At the r2SCAN+rVV10 level, the reaction HfCpCl3 → Hf(C5H5)Cl2* + Cl* (HfCpCl3 = trichloro(cyclopentadienyl)hafnium) at a full inhibitor layer of aniline (bound by aniline → C6H6N* + ½ H2; 1.9 per nm²), less one molecule per cell, on Ru(0001) (clean surface) (1.57 nm² of surface per supercell) (remark: an unconfirmed saddle) shows a d(Hf–Cl) of the reacting pair at the TS of 2.83 Å and a d(Cl–Ru) of the reacting pair at the TS of 2.41 Å.